First-principles data

Q: What does SevenNet-l3i5 (machine-learned potential) give for tetragonal AgCu₂Ni (space group #99)?
A: The volume is 13 Å³/atom.